## MnNi2 in Cmmm, no. 65, (311) slab, slab: large
RPBE results
RPBE ΔE_ads(*H): -0.49 eV
RPBE ΔE_ads(*N): -0.52 eV
RPBE adsorption energy difference E_ads(H) − E_ads(N): 0.04 eV

## Hf4C3N in R-3m, no. 166, (01-18) slab, slab: large
RPBE results
RPBE ΔE_ads(*H): -0.18 eV

## Ag2InGaTe4 in I-4, no. 82, (110) slab
RPBE results
remark: relaxed again to a volume 13% larger than its try's
RPBE ΔE_ads(*H): 0.21 eV

## Sc2Pt3Si5 in Ibam, no. 72, (101) slab
RPBE results
RPBE ΔE_ads(*H): -0.32 eV
RPBE ΔE_ads(*S): -1.42 eV
RPBE adsorption energy difference E_ads(H) − E_ads(S): 1.10 eV